First-principles data

Cd$_{3}$Mg$_{2}$Se$_{5}$ [I$\bar{4}$m2] by r²SCAN+rVV10 → magnetization M 0.00 Bohr magnetons per atom
Sr$_{2}$Ge$_{3}$O$_{8}$ [C2/m] by r²SCANh → magnetization M 0.00 Bohr magnetons per atom
Ni$_{9}$Re$_{7}$ [I4/mmm] by r2SCAN (remark: the magnetic order is undecided) → magnetization M 0.16 Bohr magnetons per atom
Ni$_{4}$Hf$_{8}$N [Imma] by r2SCAN → magnetization M 0.00 Bohr magnetons per atom